DD-PBE0 on HSE06 geometries gives Mn on Ti's site in rutile TiO2 (P42/mnm) (charge +1, spin 2, about C1 symmetry, nucleus: O with 1 Mn at 1.86 Å and 2 Ti at 1.95 to 1.96 Å, 1.86 Å from the atom with the most spin) (remark: a lower, rearranged state exists) a ¹⁷O hyperfine coupling (A_xx + A_yy + A_zz)/3 of 2.47 MHz, an A_dip(¹⁷O) (A∥ = A_iso + 2A_dip) of 1.91 MHz, a ¹⁷O nuclear quadrupole coupling e²Qq/h of -4.11 MHz and a site spin magnetisation (Voronoi-cell integration) of 0.015 electrons.